crystal  symmetry  system  method  remark  result
clean Si(001) 2×1  -  reaction NH3(g) → NH2* + H* (dissociative adsorption; NH2 goes to the Si atom and H to the Ge atom) at the two atoms of one dimer (bare Si and bare Ge), periodic surface cell, 2.36 nm²  transition-state theory on RPBE//r2SCAN+rVV10  r2SCAN+rVV10 missed its lab check on barriers  log10 of the rate coefficient in s⁻¹ for crossing the barrier out of the adsorbed state at 800 °C 7.7; log10 of the rate coefficient in s⁻¹ for crossing the barrier out of the adsorbed state at 1000 °C 8.6
amorphous SiO2 with 4.1 OH per nm²  -  C atom (in a molecule with no bond to the surface; bonded to 2 H, C and Ru) of intact adsorbed RuCpEt(CO)2, coverage 0.69 per nm²  r2SCAN+rVV10  one small patch, and a learned potential made the glass; the surface is metastable, as it has a lower form  d(C–H) 1.09 Å; C-C bond distance 1.52 Å; d(C–Ru) 2.16 Å; vertical position with respect to the top non-H surface atom prior to adsorption 0.3 Å
TiC  No. 225  gold interstitial defect (Au<sub>i</sub>)  PBEsol on r2SCAN geometries  not checked against measurements; it pushes an atom of C off its site  heat of solution of Au from bulk gold 7.41 eV
clean (001) surface of monoclinic WO<sub>3</sub>  -  ordered monolayer of the sulfonic acid C18H38O3S (R-SO3H → RSO3* + H*, R = octadecyl, H* on a surface anion), coverage 1.84 molecules nm⁻², 1 per surface cell  optB88-vdW on rev-vdW-DF2 geometries  this kind of calculation missed its lab check; such changes were mostly too negative; protons moved, so the layer isn't quite the equation's product  work function shift ΔΦ on coating (vacuum-level step, excluding band bending) -0.47 eV